Computed values

MgHf₂N₂Se₂ (R3̄m, no. 166) by PBE => density 8.13 g/cm³, energy above competing phases 33 meV/atom, cohesive energy 5.79 eV/atom
NaGdSiS₄ (P2₁/c, no. 14) by r2SCAN => density 3.45 g/cm³, energy above competing phases -15 meV/atom, cohesive energy 4.63 eV/atom
La2MnVO6 (R-3) by r²SCAN+U => density 6.43 g/cm³, energy above competing phases 7 meV/atom
Mg₅Se₄I₂ (P3̄m1, no. 164) by r²SCAN+rVV10 => density 4.39 g/cm³, energy above competing phases 17 meV/atom, cohesive energy 3.46 eV/atom